DFT results

formula & method & remark & Young's modulus [GPa] & average coordination number & average bond distance [angstrom] & E$_{form}$ [eV/atom] & hydrostatic stress (compression positive) [GPa] \\
\hline
amorphous C95H5 at 2.406 g/cm³ & r2SCAN+rVV10 & a learned potential made the glass & 310 & 3.12 & 1.433 & 0.541 & 3.9 \\